First-principles data

- Fe₇₉B₁₆P₅ amorphous alloy: r2SCAN meta-GGA (remark: a learned potential made the glass) density 7.266 g cm⁻³, average coordination number Z 12.2, mean bond length 2.487 angstrom, energy of formation from the elements -0.00863 eV/atom
- a-(SiO₂)₀.₆₇₅(La₂O₃)₀.₂₀₅(Y₂O₃)₀.₁₁₉: HSE06 hybrid DFT (remark: a learned potential made the glass) calculated gap with tail states 5.65 eV
- amorphous Ga50In50 oxide: r²SCAN+rVV10 (remark: a learned potential made the glass) density 6.069 g cm⁻³, mean bond length 2.034 angstrom, energy of formation from the elements -1.89 eV/atom
- a-(In₂O₃)₀.₅₅(SnO₂)₀.₄₅: r2SCAN meta-GGA (remark: a learned potential made the glass) zero-frequency dielectric constant 15.0